DFT results

With r²SCAN+rVV10//rev-vdW-DF2, we obtain for atomic O adsorbed on Ru(10-15) precovered with 0.6 cymene per nm² (1.69 nm² cell, cymene: p-cymene) (remark: the same calculation in rev-vdW-DF2 missed its lab check on clean surfaces; the search may have missed a lower arrangement of the layer; the clean surface's cell may differ in width) a ΔE_ads relative to the clean surface (positive = weaker adsorption) of 0.02 eV.